DFT results

Crystal, Symmetry, Method, Crystallographic density Dx [g/cm3], E_coh per atom [eV/atom], DOS at the Fermi level [per eV per atom]
CsCl-type LuHg, Pm-3m, r2SCAN meta-GGA, 13.17, 2.91, 0.52